Calculated properties

metathesis reaction WH2Cl3 + SiH4 → WH3Cl2 + SiH3Cl in the gas phase by transition-state theory with Eckart tunneling on PW6B95-D3(BJ)//ωB97X-D3(BJ) (remark: not checked against measurements; a structure keeps a stray imaginary mode; strong spin-orbit coupling is left out) => log10(k_∞/cm³ molecule⁻¹ s⁻¹) at 100 °C -21.5, log10(k_∞/cm³ molecule⁻¹ s⁻¹) at 200 °C -20.0, log10(k_∞/cm³ molecule⁻¹ s⁻¹) at 300 °C -18.9, log10(k_∞/cm³ molecule⁻¹ s⁻¹) at 400 °C -18.2
amorphous In-Ga-Zn oxide (In:Ga:Zn = 3:1:1), O atom (neighbours In at 2.11 Å (which has 5 O), In at 2.16 Å (5 O), In at 2.26 Å (5 O), In at 2.52 Å (6 O)), defect-free, quenched sample 8, 1 eV broadening, energy scale calibrated to ZnO's measured peak by r²SCAN with a full core hole (remark: not checked against measurements; a learned potential made the glass) => absolute height of the 1st of 3 peaks in the oxygen K-edge absorption spectrum 1.09 Mb, absolute height of the 2nd of 3 peaks in the oxygen K-edge absorption spectrum 0.83 Mb, O K-edge XANES peak cross-section (peak 3 of 3) 0.35 Mb
dissociation of adsorbed SiHI into SiH* and I* on Si-terminated Mo5Si3(110) by harmonic transition-state theory on rev-vdW-DF2 (remark: this method missed its lab check on barriers) => log10(k_1/s⁻¹), forward step, T = 200 °C 9.6, log10(k_1/s⁻¹), forward step, T = 300 °C 10.1, log10(k_1/s⁻¹), forward step, T = 400 °C 10.4, 300 °C reverse rate constant per site at unit coverages, log10(k/s⁻¹) 4.4
Zn2SnO4 (P4122) with 12.5% of the Zn sites occupied by Ce (3.1×10²¹ cm⁻³), charge-neutral periodic doping, site bonded to 4 oxygen atoms, cell fixed to the undoped r2SCAN lattice, no spin-orbit interaction by DFT-r2SCAN (remark: the same calculation in HSE06 missed its lab check) => E_F − E_V 3.966 eV, blue shift of the absorption edge 1.960 eV, electron conductivity effective mass 0.610 mₑ, unscreened plasma energy ħω_p 2.64 eV
Zn2SnO4 (P4122) with Al on 3.12% of the Zn sites (7.7×10²⁰ cm⁻³), periodic array of neutral dopants, site beside 6 O, at the undoped r2SCAN lattice, no spin-orbit coupling by DFT-r2SCAN (remark: the same calculation in HSE06 missed its lab check) => calculated host band gap change from the same number of free electrons alone (jellium countercharge, no dopant atoms) -0.010 eV, absorption-edge blueshift for the pristine host with as many added electrons and a uniform compensating background 0.955 eV, conductivity effective mass of the undoped host with an equal electron concentration in jellium 0.398 mₑ, unscreened plasma frequency of the undoped host with the same number of electrons in a jellium background 1.63 eV
HfZrO4 in Pc, Rh on Hf's site, polar orthorhombic phase, Hf and Zr in alternate (001) planes, charge 0, spin 1/2, about C1 symmetry, nucleus: O with 1 Rh at 1.94 Å and 2 Zr at 2.06 to 2.21 Å, 1.94 Å from the atom with the most spin by DD-PBE0 on HSE06 geometries => ¹⁷O isotropic hyperfine coupling constant -13.0 MHz, anisotropic part b of the ¹⁷O hyperfine interaction (A∥ = a_iso + 2b) -13.9 MHz, e²qQ/h for ¹⁷O -6.69 MHz, spin density integrated over the atom's Voronoi cell 0.068 electrons
amorphous In-Ga-Zn oxide (In:Ga:Zn = 3:2:1), In atom (bonded to 6 O; 3.86 Å from the defect) at an O vacancy holding two H (charge +2; as one H on metal and a hydroxyl; the missing O was bonded to 1 In, 1 Ga and 1 Zn; nearest metals Zn at 1.9 Å, Ga at 1.9 Å, In at 2.3 Å, Ga at 3.3 Å and In at 3.7 Å) by HSE06 on r²SCAN geometries (remark: such values missed their lab check, which had only other elements; a learned potential made the glass) => indium-115 quadrupolar coupling C_Q 163 MHz
SiH2I2 on hydroxylated β-phase Ga2O3(010), 5.8 terminal and 5.8 bridging OH per nm², coverage 0.73 × 10¹⁴ cm⁻², molecular state by r²SCAN+rVV10 (remark: at best metastable, as a reacted form is lower in r2SCAN+rVV10) => substrate deformation energy E_def,sub 0.02 eV, adsorbate preparation energy 0.01 eV, interaction energy of the deformed adsorbate and surface -0.72 eV, nonlocal vdW term of the adsorption energy -0.39 eV, change in zero-point vibrational energy on adsorption 0.02 eV, highest harmonic wavenumber of the adsorbate 2292 cm-1
MgZnSe2 in P-4m2, As on Zn's site, an ordered alloy by DD-RSH-CAM => E(2+/+) - E_VBM 0.78 eV, E_CBM - E(2+/+) 2.97 eV, E(+/0) - E_VBM 2.30 eV, E_CBM - E(+/0) 1.45 eV, E(0/−) - E_VBM 2.80 eV, E_CBM - E(0/−) 0.95 eV
pristine amorphous Al2O3, etch step (*Br)(*O)(*OH)2AlBr2 → the surface without it + AlBr3(g) (AlBr3 leaving; once the site has reacted with 3 HBr), at the Al that starts bonded to O at 1.86, O at 1.92, O at 1.96, Br at 2.42, Br at 2.60 and Br at 2.65 Å, whose 1.92 Å bond breaks, whose 1.86 Å bond breaks, whose 1.96 Å bond breaks, 1.11 nm² cell by r²SCAN+rVV10 (remark: one patch of a glass that a learned potential made) => zero-point energy correction to ΔE_rxn, products separated -0.05 eV
the reactant complex of the gas-phase insertion MoCl4 + SiHCl → Mo(SiHCl2)Cl3, triplet by PBE0-D3(BJ)//ωB97X-D3(BJ) (remark: not checked against measurements) => enthalpy at 298 K with respect to the infinitely separated reactants -95.7 kJ mol⁻¹
rutile TiO2 with 1 Dy for Ti and 1 interstitial H in 16 formula units, lowest arrangement found, stress-free, space group P1 by DD-PBE0 on r²SCAN+rVV10 geometries (remark: not checked against measurements; the rutile cell can't hold a distortion that may lower it; 4f levels left out) => calculated energy band gap 3.2 eV
zircon-type hafnium orthosilicate, N interstitial migration, path: the lowest for long-range travel, charge +3 by DFT-PBEsol (remark: not checked against measurements) => minimum eigenvalue of ΔP_ij = P_ij(saddle) − ⟨P_ij(ground state)⟩, averaged over orientations, P being the elastic dipole tensor (positive for expansion) -2.3 eV, intermediate principal value of the saddle-point elastic dipole tensor relative to the orientation-averaged ground state (positive = expansive) 3.7 eV, maximum eigenvalue of the elastic dipole difference P_saddle − ⟨P_gs⟩, with ⟨ ⟩ the average over orientations (positive = expansive) 7.4 eV
non-crystalline In–Ga–Zn oxide with [In]:[Ga]:[Zn] = 10:1:1, O atom (bonded to 3 In at 2.06 to 2.14 Å), melt-quench model no. 7, without defects by HSE06 on r²SCAN geometries (remark: such values missed their lab check; a learned potential made the glass) => NQCC C_Q for ¹⁷O -4.08 MHz
the reactant complex of the gas-phase abstraction Cu(P(CH3)3)(acac) + NH2 → Cu(CH3C(O)CHC(CH2)O)(P(CH3)3) + NH3, doublet; acac: acetylacetonate by PW6B95-D3(BJ)//ωB97X-D3(BJ) (remark: not checked against measurements) => enthalpy at 298 K with respect to the infinitely separated reactants -109.5 kJ mol⁻¹
intermediate of the gas-phase ligand exchange AlH(CH3)2 + Al(N(CH3)2)3 → AlH(N(CH3)2)(CH3) + Al(N(CH3)2)2(CH3), on the singlet surface, new bonds made with the old ones still present by PW6B95-D3(BJ)//ωB97X-D3(BJ) (remark: not checked against measurements) => enthalpy at 298 K with respect to the infinitely separated reactants -149.6 kJ mol⁻¹
gallium(III) nitride, W in an interstitial position, charge +1, spin 1/2, about Cs symmetry, nucleus: Ga with 2 N at 1.87 to 1.89 Å and 1 W at 2.34 Å, 2.34 Å from the atom with the most spin, mean of 2 alike by PBEsol on HSE06 geometries => ⁶⁹Ga quadrupole coupling constant 96.8 MHz, spin density integrated over the atom's Voronoi cell 0.047 electrons
MgZnO2:Ce (space group Pmc2₁) with Ce substituting 6.25% of Zn, [Ce_Zn] = 1.3×10²¹ cm⁻³, atomically ordered alloy, neutral dopants on a regular lattice, r2SCAN cell of the dopant-free crystal, SOC off by LAK on r²SCAN geometries (remark: not checked against measurements) => mean energy of the third-lowest majority-spin Ce f level in the conduction band (above the valence band edge) 5.54 eV, bottom of the third-lowest majority-spin Ce f level in the conduction band (above the valence band edge) 5.37 eV, top of the third-lowest majority-spin Ce f level in the conduction band (above the valence band edge) 5.79 eV, filling of the third-lowest majority-spin Ce f level in the conduction band 0.0 %, share on Ce of the third-lowest majority-spin Ce f level in the conduction band 86 %
polar orthorhombic Hf0.5Zr0.5O2 (space group 29) with cation-site Ba at 3.12% and compensating O vacancies on 1.56% of the O sublattice, film constrained in plane to the (111) net of the polar phase, biaxially strained by +1%, own lowest-energy orientation, alloy modeled by one Zr16Hf15BaO63 SQS by r²SCAN+rVV10 => effective coordination number around Ba 7.0, average length of bonds to Ba 2.604 Å, effective coordination number around Hf 6.6, average length of bonds to Hf 2.134 Å, effective coordination number around Zr 6.6, average length of bonds to Zr 2.148 Å
reaction Ru(chd)(CO)3* → Ru(chd)(CO)2* + CO* on Al-terminated RuAl(100) precovered with 22.3 Ru per nm², 1.61 nm² cell, chd: 1,3-cyclohexadiene by optB88-vdW//rev-vdW-DF2 (remark: the same calculation in rev-vdW-DF2 missed its lab check on clean surfaces' barriers; the barrier may be too high, as the path starts above the reactants' lowest state; the search may have missed a lower arrangement of the layer) => apparent activation energy relative to the gas-phase reactant -4.72 eV
aluminium nitride, H in an interstitial position neighboring Ca replacing Al, charge 0, Cs symmetry, local vibrational mode: the 2nd highest of 3, a bend or wag of H across its bond to N by RPBE at r²SCAN's lattice => harmonic vibrational frequency 1028 cm-1
amorphous In-Ga-Zn oxide (In:Ga:Zn = 2:1:2), In atom (bonded to 5 O; 2.91 Å from the defect) at an O vacancy (charge 0; the missing O was bonded to 1 In, 1 Ga and 1 Zn; nearest metals Ga at 1.7 Å, Zn at 1.8 Å, Zn at 2.6 Å, In at 2.9 Å and Ga at 3.7 Å) by HSE06 on r²SCAN geometries (remark: such values missed their lab check, which had only other elements; a learned potential made the glass) => indium-115 quadrupolar coupling C_Q 223 MHz
surface reaction Co(CO)4(ads) → Co(CO)3(ads) + CO(ads) on Co/Si-terminated CoSi(100) with preadsorbed Si at a coverage of 13.7 nm⁻², A = 1.17 nm² by rev-vdW-DF2 (remark: this method missed its lab check on clean surfaces' barriers; the saddle has no imaginary mode on a rigid slab; the surface itself rearranges; the clean surface's value is doubtful) => coverage-induced shift of the transition-state energy from its clean-surface value, both relative to the gas phase 0.72 eV
V2N in P-31m, Bi migration by the vacancy mechanism, on V's site, paired with a vacancy of V by optB86b-vdW on r²SCAN geometries (remark: not checked against measurements; the host rearranges differently round the pair and the lone vacancy) => vacancy–solute binding energy, positive for attraction 3.07 eV
α-cristobalite SiO2(101) slab bearing 4.9 single silanols (≡Si-OH) per square nanometer of surface, band of the Si-O stretch of OH bonded to Hf and Si (one mode per cell) at the reacting site before the step O-HfI3* + H2O → O-HfI2(OH)* + HI (earlier: HfI4 binds at O-H and loses I as HI), simulation cell of 1.6 nm² by DFT-PBEsol => avg. bond length (stretching bonds) 1.689 Å
SiH2I2* → SiH2I* + I* elementary reaction on Si-terminated PtSi ((011) facet, axes b < a < c) with an Si precoverage of 15.8 per nm², A = 1.58 nm² by rev-vdW-DF2 (remark: the search may have missed a lower arrangement of the layer) => Si-I bond length in the transition state (breaking bond) 2.61 Å, abs(ν_imag) at the TS, rigid slab 29 cm-1, Bader charge on the adsorbate in the transition state (net) -0.13 e, zero-point energy contribution to the forward activation barrier -0.03 eV
h-boron nitride, antisite N on the B sublattice, at the measured lattice, charge +1, spin 1/2, about D3h symmetry, nucleus: B with 3 N at 1.42 to 1.48 Å, 2.5 Å from the atom with the most spin, mean of 6 alike by DFT-HSE06 => C_Q(¹¹B) 3.43 MHz, electric field gradient asymmetry parameter 0.44, spin density integrated over the atom's Voronoi cell 0.011 electrons, spin-up minus spin-down s occupation in the atom's PAW sphere -0.001 electrons, p-orbital spin population in the atom's PAW sphere 0.002 electrons
InGaZnO4 in P2/m, Li on Zn's site next to interstitial F, with its cations ordered, net spin 2 μB at charge 0 and 1 μB at charge -1 by HISS (remark: the same atoms are lower as another defect) => mass-weighted atomic displacement between the relaxed 0 and -1 charge states 3.79 amu^½ Å, maximum ionic displacement between the 0 and -1 charge states 0.23 Å
silicon dangling bond back-bonded to one oxygen and two germanium atoms near the interface of HfO2/SiO2 on Si0.75Ge0.25(001) biaxially strained to match silicon, 0.4 Å into the Si0.75Ge0.25 from interface 4, the lower (001) face of Si0.75Ge0.25 against SiO2, total charge +1, reaction: Si-H → H in one of that atom's back bonds by HISS + transition-state theory with a kT/h prefactor (remark: one path at one site in one model; a carrier stays in the bands, so the reacting atoms have another charge; the same calculation in HSE06 missed its lab check) => base-10 logarithm of the zero-point-corrected forward rate in s⁻¹ at 125 °C -14.0, base-10 logarithm of the zero-point-corrected forward rate in s⁻¹ at 400 °C -2.7
[AsO3(H3SiO4)]2− in water, tetrahedral, singlet, ligand bound by 1 O, protonated at O ×3; ligand, in any protonation state: silicate by ωB97M-V/SMD//B3LYP-D4 with no outer waters => highest occupied MO energy -9.606 eV, LUMO energy (may be a diffuse state) 0.735 eV, continuum solvation free energy ΔG_solv -880.3 kJ mol⁻¹, dipole moment μ about the centre of mass 8.68 D
TiN(001)/m-HfO2(010)/TiN(001) stack with 7.5 extra O atoms per nm², N atom (bonded to 6 Ti at 2.08 to 2.25 Å; 2.8 Å from the defect's centre; 4.4 Å into the electrode from the electrode's other outer plane) at an N vacancy (4.4 Å into the electrode from the electrode's outer plane) in a stack by LAK ΔSCF on r²SCAN geometries (remark: atoms' shifts narrowly missed their lab check; one small model of the interface) => N 1s BE shift vs. the same atom without the defect -0.06 eV
an As vacancy near the interface of Al2O3 on In-terminated InAs(001), 8.2 Å into the InAs from interface 2, the lower cation-terminated (001) face of InAs against Al2O3, at a site bonded to 4 In by TASK (remark: one site in one model; shallow levels aren't counted) => energetically favoured charge state with E_F at the top of the InAs valence band 1 e, stable charge state at the CBM of InAs -1 e